Simulation summary

compound, space group, experimental value, theory, remark, result
Ga1 In7 S3 Se5, #156, -, PET-OMAD-S+D3(BJ) (machine-learned potential), -, elastic constant C44 11.39 GPa; Hill-averaged Poisson ratio 0.298
Fe4 Mn3, #139, -, PET-OMat-S (machine-learned potential), -, elastic constant C44 116.9 GPa; Hill-averaged Poisson ratio 0.309; polycrystalline P-wave velocity 5.862 km s⁻¹; aggregate shear-wave velocity V_S 3.081 km s⁻¹; Debye temperature from elastic constants 457.9 K
Ba2 Ir2 O9 Sr2, #164, -, MACE-MPA-0 (machine-learned potential), -, elastic constant C44 46.09 GPa; maximum zone-centre vibrational frequency of the computational cell 737.2 cm^-1; Hill-averaged Poisson ratio 0.272; polycrystalline P-wave velocity 4.467 km s⁻¹; aggregate shear-wave velocity V_S 2.502 km s⁻¹; Debye temperature from elastic constants 324.4 K
chalcopyrite copper indium sulfide, -, Debye temperature 264 K (chalcopyrite), DFT (LDA), -, elastic constant C44 41.01 GPa; Hill-averaged Poisson ratio 0.344; polycrystalline P-wave velocity 4.923 km s⁻¹; aggregate shear-wave velocity V_S 2.398 km s⁻¹; Debye temperature from elastic constants 294.0 K
As1 Bi1 Li2 Mg2, #115, -, PET-OMAD-S (machine-learned potential), -, elastic constant C44 29.35 GPa; Hill-averaged Poisson ratio 0.211
TaNiAl2, P4/mmm, -, SevenNet-l3i5 (machine-learned potential), -, elastic constant C44 53.56 GPa; Hill-averaged Poisson ratio 0.383; polycrystalline P-wave velocity 4.733 km s⁻¹; aggregate shear-wave velocity V_S 2.061 km s⁻¹; Debye temperature from elastic constants 282.7 K
C2 N5 V2 W5, #156, -, PET-MAD-S 1.6 (machine-learned potential), -, elastic constant C44 150.2 GPa; Hill-averaged Poisson ratio 0.263
Co1 Rh2 Ti1, #12, -, DFT (r2SCAN), doubtful, elastic constant C44 126.0 GPa; Hill-averaged Poisson ratio 0.308; polycrystalline P-wave velocity 6.005 km s⁻¹; aggregate shear-wave velocity V_S 3.163 km s⁻¹; Debye temperature from elastic constants 441.9 K
Au2 Ge2 Mg1 Sr1, #164, -, PET-MAD-S 1.6 (machine-learned potential), -, elastic constant C44 17.46 GPa; Hill-averaged Poisson ratio 0.342; polycrystalline P-wave velocity 3.413 km s⁻¹; aggregate shear-wave velocity V_S 1.672 km s⁻¹; Debye temperature from elastic constants 201.9 K
Sc1 Zr8, #139, -, MACE-MPA-0 (machine-learned potential), -, elastic constant C44 46.12 GPa; Hill-averaged Poisson ratio 0.357; polycrystalline P-wave velocity 4.246 km s⁻¹; aggregate shear-wave velocity V_S 2.005 km s⁻¹; Debye temperature from elastic constants 235.3 K
Mo1 Pd4 W1, #123, -, PET-OMat-S (machine-learned potential), -, elastic constant C44 102.2 GPa; Hill-averaged Poisson ratio 0.313; polycrystalline P-wave velocity 4.879 km s⁻¹; aggregate shear-wave velocity V_S 2.547 km s⁻¹; Debye temperature from elastic constants 341.7 K
Fe1 H6 Mg1 Rb2, #164, -, DFT (r2SCAN), -, elastic constant C44 7.25 GPa; Hill-averaged Poisson ratio 0.243; polycrystalline P-wave velocity 3.861 km s⁻¹; aggregate shear-wave velocity V_S 2.251 km s⁻¹; Debye temperature from elastic constants 302.1 K
Co1 Fe8 Ni1, #156, -, MACE-MPA-0 (machine-learned potential), -, elastic constant C44 32.87 GPa; Hill-averaged Poisson ratio 0.202
Pt8Al, I4/mmm, -, PET-OMat-S (machine-learned potential), -, elastic constant C44 80.31 GPa; Hill-averaged Poisson ratio 0.389; polycrystalline P-wave velocity 3.995 km s⁻¹; aggregate shear-wave velocity V_S 1.702 km s⁻¹; Debye temperature from elastic constants 230.4 K
Ag1 Sc1 Se2, #164, -, DFT (PBEsol), -, elastic constant C44 19.30 GPa; Hill-averaged Poisson ratio 0.349; polycrystalline P-wave velocity 4.203 km s⁻¹; aggregate shear-wave velocity V_S 2.022 km s⁻¹; Debye temperature from elastic constants 246.1 K
MgHg3SeTe3, R3m, -, PET-OMAD-S (machine-learned potential), -, elastic constant C44 8.83 GPa; Hill-averaged Poisson ratio 0.384; polycrystalline P-wave velocity 2.833 km s⁻¹; aggregate shear-wave velocity V_S 1.229 km s⁻¹; Debye temperature from elastic constants 129.1 K
Ag1 Ba1 Pd1 Sr1, #216, -, DFT (PBEsol), -, elastic constant C44 14.31 GPa; Hill-averaged Poisson ratio 0.320; polycrystalline P-wave velocity 2.954 km s⁻¹; aggregate shear-wave velocity V_S 1.521 km s⁻¹; Debye temperature from elastic constants 167.1 K
Ag1 As1 Li2 Se4, #121, -, PET-MAD-S 1.6 (machine-learned potential), -, elastic constant C44 14.02 GPa; maximum zone-centre vibrational frequency of the computational cell 375.9 cm^-1; Hill-averaged Poisson ratio 0.339; polycrystalline P-wave velocity 3.356 km s⁻¹; aggregate shear-wave velocity V_S 1.655 km s⁻¹; Debye temperature from elastic constants 191.4 K
Co3 Fe5 Ni1 Pd1, #99, -, SevenNet-l3i5 (machine-learned potential), -, elastic constant C44 119.1 GPa; Hill-averaged Poisson ratio 0.316; polycrystalline P-wave velocity 5.275 km s⁻¹; aggregate shear-wave velocity V_S 2.737 km s⁻¹; Debye temperature from elastic constants 399.1 K
C2 Ga2 Nb1 Zr3, #156, -, PET-OMAD-S (machine-learned potential), -, elastic constant C44 94.11 GPa; Hill-averaged Poisson ratio 0.237; polycrystalline P-wave velocity 5.934 km s⁻¹; aggregate shear-wave velocity V_S 3.482 km s⁻¹; Debye temperature from elastic constants 457.2 K
NbW2AlN4, P3m1, -, PET-OMat-S (machine-learned potential), doubtful: the cell is unstable against strain in DFT, elastic constant C44 12.29 GPa; Hill-averaged Poisson ratio 0.431
La3 N6 W2, #139, -, PET-OMAD-S (machine-learned potential), doubtful: the cell is unstable against strain in DFT, elastic constant C44 32.66 GPa; Hill-averaged Poisson ratio 0.337; polycrystalline P-wave velocity 5.298 km s⁻¹; aggregate shear-wave velocity V_S 2.627 km s⁻¹; Debye temperature from elastic constants 358.7 K
In2 P1 Sb1, #122, -, PET-OMAD-S (machine-learned potential), -, elastic constant C44 34.03 GPa; Hill-averaged Poisson ratio 0.302; Vickers hardness predicted by an empirical model 3.663 GPa; polycrystalline P-wave velocity 3.991 km s⁻¹; aggregate shear-wave velocity V_S 2.124 km s⁻¹; Debye temperature from elastic constants 228.6 K
HfZrO, P3m1, -, SevenNet-0 (machine-learned potential), -, elastic constant C44 39.36 GPa; Hill-averaged Poisson ratio 0.399; polycrystalline P-wave velocity 5.548 km s⁻¹; aggregate shear-wave velocity V_S 2.271 km s⁻¹; Debye temperature from elastic constants 309.6 K